First-principles data

Within HSEsol, orthorhombic Nb2HfP [Cmcm] is found to have a mean density of states in a window of roughly ±0.2 eV centred on EF of 0.312 states/eV per atom. rhombohedral RhNiF6 [R-3] was studied in DFT (LDA), where its mean density of states in a window of roughly ±0.2 eV centred on EF equals 0.821 states/eV per atom, its spin polarisation in the vicinity of the Fermi level equals -49.62 % and its maximum atom-resolved spin moment equals 1.677 μB. Within DFT (PBEsol), tetragonal CoFeMn2C4 [I-4] is found to have a mean density of states in a window of roughly ±0.2 eV centred on EF of 0.430 states/eV per atom, a spin polarisation in the vicinity of the Fermi level of -90.32 % and a maximum atom-resolved spin moment of 0.658 μB. RhCuAl2 [P4/mmm] was studied in DFT (LDA), where its mean density of states in a window of roughly ±0.2 eV centred on EF equals 0.283 states/eV per atom and its avg. Fermi velocity vF equals 7.468 10⁵ m/s. Zr2TiCN2 [P3m1] (+3.6% shear strain between [0001] and [1-100]) was studied in TPSS, where its mean density of states in a window of roughly ±0.2 eV centred on EF equals 0.324 states/eV per atom. Within optB86b-vdW, GeC [P-4m2] is found to have a mean density of states in a window of roughly ±0.2 eV centred on EF of 0.253 states/eV per atom. trigonal Ga2Pd4Mg3 [P-3m1] (-1.2% equibiaxial strain in (0001)) was studied in DFT (LDA), where its mean density of states in a window of roughly ±0.2 eV centred on EF equals 0.372 states/eV per atom. Within r2SCAN+SOC, MgZnPt6 [Fm-3m] (-2.4% biaxial strain in the (111) plane) is found to have a mean density of states in a window of roughly ±0.2 eV centred on EF of 0.828 states/eV per atom, an elastic strain energy of 23.36 meV/atom and an average in-plane stress (tensile positive) of -11.19 GPa. orthorhombic Ni2Pb3O5 [Cmmm] was studied in BEEF-vdW, where its mean density of states in a window of roughly ±0.2 eV centred on EF equals 0.504 states/eV per atom, its spin polarisation in the vicinity of the Fermi level equals -29.91 % and its maximum atom-resolved spin moment equals 0.226 μB. tetragonal NiMoNb2Ti2 [P4mm] (-1.5% equibiaxial strain in (110)) was studied in DFT (r2SCAN), where its mean density of states in a window of roughly ±0.2 eV centred on EF equals 0.991 states/eV per atom, its elastic strain energy equals 3.350 meV/atom and its average in-plane stress (tensile positive) equals -2.423 GPa. Within rev-vdW-DF2, tetragonal Sn2CdLu [P4/nmm] is found to have a mean density of states in a window of roughly ±0.2 eV centred on EF of 0.441 states/eV per atom. Within DFT (LDA), tetragonal In2Cu2NiAgZr2 [P-4m2] is found to have a mean density of states in a window of roughly ±0.2 eV centred on EF of 0.262 states/eV per atom. hexagonal Sn2NiZr6 [P-62m] was studied in DFT (r2SCAN), where its mean density of states in a window of roughly ±0.2 eV centred on EF equals 0.889 states/eV per atom. Within DFT (r2SCAN), cubic MnSr3O [Pm-3m] is found to have a mean density of states in a window of roughly ±0.2 eV centred on EF of 0.728 states/eV per atom and a maximum atom-resolved spin moment of 4.487 μB. monoclinic Mo3Ti4 [Cm] (-2% equibiaxial strain in (010)) was studied in DFT (r2SCAN), where its mean density of states in a window of roughly ±0.2 eV centred on EF equals 1.091 states/eV per atom, its elastic strain energy equals 11.51 meV/atom and its average in-plane stress (tensile positive) equals -5.801 GPa. 1T-TaS2 [P-3m1] (+1% [11-20] uniaxial strain) was studied in OFR2, where its mean density of states in a window of roughly ±0.2 eV centred on EF equals 0.539 states/eV per atom and its avg. Fermi velocity vF equals 4.998 10⁵ m/s. RuAlO3 [R-3] was studied in DFT (PBEsol), where its mean density of states in a window of roughly ±0.2 eV centred on EF equals 0.400 states/eV per atom, its spin polarisation in the vicinity of the Fermi level equals -89.42 % and its maximum atom-resolved spin moment equals 0.877 μB. Within DFT (PBEsol), Al3S2 [R-3m] is found to have a mean density of states in a window of roughly ±0.2 eV centred on EF of 0.381 states/eV per atom. Within DFT (r2SCAN), tetragonal AlFeSc2C [P4/mmm] (9 GPa) is found to have a mean density of states in a window of roughly ±0.2 eV centred on EF of 0.458 states/eV per atom. Within DFT (PBEsol), hexagonal Fe2Si [P-62m] (6 GPa) is found to have a mean density of states in a window of roughly ±0.2 eV centred on EF of 0.872 states/eV per atom, a spin polarisation in the vicinity of the Fermi level of -21.51 % and a maximum atom-resolved spin moment of 1.832 μB. tetragonal Ag6CaGe2 [P4/mmm] (+1% equibiaxial strain in (001)) was studied in HSE12s, where its mean density of states in a window of roughly ±0.2 eV centred on EF equals 0.235 states/eV per atom, its elastic strain energy equals 1.085 meV/atom and its average in-plane stress (tensile positive) equals 0.777 GPa. monoclinic Co7Nb2 [C2/m] (10 GPa) was studied in DFT (PBEsol), where its mean density of states in a window of roughly ±0.2 eV centred on EF equals 1.502 states/eV per atom, its spin polarisation in the vicinity of the Fermi level equals -36.44 % and its maximum atom-resolved spin moment equals 0.764 μB. Within DFT (LDA), monoclinic RuMnI6 [C2/m] is found to have a mean density of states in a window of roughly ±0.2 eV centred on EF of 1.012 states/eV per atom, a spin polarisation in the vicinity of the Fermi level of 3.39 % and a maximum atom-resolved spin moment of 4.206 μB. Within OFR2, Ir3Si [I4/mcm] (-2% biaxial strain in the (110) plane) (remark: doubtful: the average over energy may be far from the value at the Fermi level itself, and can even change the other way) is found to have a mean density of states in a window of roughly ±0.2 eV centred on EF of 0.594 states/eV per atom. Within DFT (PBEsol), orthorhombic MnB4 [Pnnm] is found to have a mean density of states in a window of roughly ±0.2 eV centred on EF of 0.186 states/eV per atom, a spin polarisation in the vicinity of the Fermi level of -17.57 % and a maximum atom-resolved spin moment of 0.550 μB. orthorhombic PdHf5 [Cmmm] (-0.5% [100] uniaxial strain) was studied in DFT (PBEsol), where its mean density of states in a window of roughly ±0.2 eV centred on EF equals 1.161 states/eV per atom, its elastic strain energy equals 0.139 meV/atom and its uniaxial stress (+ tensile, − compressive) equals -0.397 GPa. Within hybrid DFT (HSE06), Sc4RhCo2Ag [R-3m] (remark: doubtful: a missing or small moment may come from starting with too little spin, or none) is found to have a mean density of states in a window of roughly ±0.2 eV centred on EF of 0.506 states/eV per atom. Within hybrid DFT (HSE06), monoclinic InB3NP3 [Pm] (3 GPa) is found to have a mean density of states in a window of roughly ±0.2 eV centred on EF of 0.130 states/eV per atom. hexagonal ZnAgZr [P-62m] was studied in r2SCAN+SOC, where its mean density of states in a window of roughly ±0.2 eV centred on EF equals 0.755 states/eV per atom. Pd2Cu2Ag3 [Cm] was studied in DFT (r2SCAN), where its mean density of states in a window of roughly ±0.2 eV centred on EF equals 0.277 states/eV per atom. Within r2SCAN+rVV10+SOC, orthorhombic Cu2SiTe3 [Imm2] (2 GPa) is found to have a mean density of states in a window of roughly ±0.2 eV centred on EF of 0.109 states/eV per atom. Within DFT (r2SCAN), orthorhombic Fe3Se [Cmcm] is found to have a mean density of states in a window of roughly ±0.2 eV centred on EF of 0.523 states/eV per atom, a spin polarisation in the vicinity of the Fermi level of -35.18 %, an isotropic shear modulus μ (Hill approximation) of 35.84 GPa, a VRH Young's modulus of 95.99 GPa, a maximum atom-resolved spin moment of 3.012 μB and a ν_VRH of 0.339.